DFT results

rutile SnO<sub>2</sub> (P4<sub>2</sub>/mnm), chromium-on-tin substitution (CrSn), charge -1, spin 3/2, about D2h symmetry, nucleus: Cr with 6 O at 2.02 to 2.03 Å, part of the defect and with the most spin | r2SCAN on HSE06 geometries (remark: transition-metal guests' couplings missed their lab check; the orbital term is left out, and may be large; in a test radical the isotropic part was over 25% off the all-electron value) | isotropic ⁵³Cr hyperfine coupling a 29.1 MHz | axial ⁵³Cr hyperfine coupling b (A∥ = a + 2b) 0.91 MHz